Simulation summary

According to RPBE, O diffusion along the coincidence interface of Ru(0001) with TiN(001) (16:11 supercell match, relative rotation 4.3°, with the strain (3.1% and -0.2%) applied to TiN) (remark: the same calculation in r2SCAN missed its lab check; an idealized interface) has a diffusion barrier of interstitial O along [2-1-10] of 1.38 eV and a diffusion barrier of interstitial O along [01-10] of 1.38 eV. At the RPBE level, O diffusion along the Σ5 (310)[001] symmetric tilt grain boundary in fcc Ag (remark: the same calculation in r2SCAN missed its lab check) shows a diffusion barrier of interstitial O along [001] of 0.25 eV and a diffusion barrier of interstitial O along [1-30] of 0.53 eV.